Computed values

| formula | symmetry | case | functional | net spin on the atom (in its Voronoi cell) [electrons] |
|---|---|---|---|---|
| diamond cubic Si | Fd-3m | B on Si's site next to interstitial Mn, charge 0, spin 2, about Cs symmetry, nucleus: Si with 4 Si at 2.35 to 2.36 Å, 4.8 Å from the atom with the most spin, mean of 2 alike | r²SCAN on HSE06 geometries | 0.020 |